* interstitial O near the interface of SiO2 on Si0.75Ge0.25(001) strained to Si, 0.8 Å into the Si0.75Ge0.25 from interface 2, bonded to 2 Si at charge 0, bonded to 2 Si at charge -2: HSE06 (remark: one site in one model; a metastable level; its rebonding leaves an atom further out short of a bond; this method missed its lab check) ε(-1/-2) − E_VBM, Si0.75Ge0.25 0.42 eV, distance below the Si0.75Ge0.25 CBM of the Fermi level at which charge states -1 and -2 have equal formation energy 0.50 eV, Et − Ev (-1/-2), a-SiO2 4.80 eV, EC − Et (-1/-2, a-SiO2) 2.67 eV